Within HISS, the Fe2PtPdNi2 (110) surface (P4/mmm) (5.6-Å-thick slab) is found to have an electronic density of states near the Fermi level (within about 0.2 eV) of 0.250 states/eV per atom and a maximum local spin moment of 3.459 μB.